DFT results

At the r²SCAN+rVV10 level, the (001) surface of RbLiZnS2 (space group I-4m2) shows an ionization energy of 2.8 eV.

According to r²SCAN+rVV10, the (110) surface of Mg2ZnS3 (space group Cmc21) has an ionization energy of 6.7 eV.

At the r²SCAN+rVV10 level, the (0001) surface of InSnTe (space group R-3m) shows an ionization energy of 4.9 eV.

According to DFT-r2SCAN, the (0001) surface plane of ordered Ba0.75Ca0.25O (space group R-3c) has an ionization energy of 2.7 eV.